## gaseous FeI(CO)4⁺, singlet, cation of: tetracarbonyliodoiron
ωB97X-D3(BJ) results
widest C–Fe–I angle: 158 deg